First-principles data

## ScMg3Pd4BiTe3 (P-43m)
r2SCAN+rVV10 results
density: 7.29 g/cm³
energy above competing phases: 88 meV/atom
cohesive energy: 3.89 eV/atom
states at Fermi level: 0.03 per eV per atom